DFT results

- Mo3Pb (space group #223): DFT-r2SCAN incompressibility 219 GPa
- AlAsSnSe (space group #156): rVV10 incompressibility 31 GPa
- BaSrTe2 (space group R3m): PBEsol+D3(BJ) incompressibility 39 GPa
- YPdGa2Al4 (space group P4/mmm): DFT-PBEsol incompressibility 98 GPa
- ordered Y2Se0.5S2.5 (space group #8): PET-OMat-S (machine-learned potential) incompressibility 46 GPa
- Fe6Pt4NiPd (space group I4/mmm): PET-OMat-S (machine-learned potential) incompressibility 157 GPa
- ordered PdS0.5Se0.5 (space group #115): DFT (LDA) incompressibility 112 GPa
- PdAuNiSn (space group #156): MACE-MPA-0 (machine-learned potential) incompressibility 90 GPa
- Mo2NiSi2 (space group #127): PET-OMat-S (machine-learned potential) incompressibility 214 GPa
- NbCu2 (space group #139): DFT-PBEsol incompressibility 175 GPa
- InSiS3 (space group #12): HSE06+D3(BJ) incompressibility 38 GPa
- CsSr2O6I (space group #146): DFT-r2SCAN incompressibility 64 GPa